Simulation summary

According to SevenNet-0 (machine-learned potential), the Oᵢ[0] defect in BaCu₂In [R3̄m] (32-atom supercell, elemental reference states) has a defect formation enthalpy ΔH_f of -3.36 eV.

According to DFT-r2SCAN, the C_{P} defect (site 1 of 2) in ordered YP₀.₈Sb₀.₂ [R3̄m] (1 of 12 replaced) has a unit-cell edge length a of 4.020 Å, a c of 50.79 Å, an average distance from the dopant site to its 6 nearest neighbors of 2.632 Å and an atomic volume change ΔΩ/Ω_0 of -1.914 %.